crystal	symmetry	functional	mean distance from the Pr site to its 15 nearest neighbours [Å]
Pr2MnIr2	C2/m	DFT-PBEsol	3.243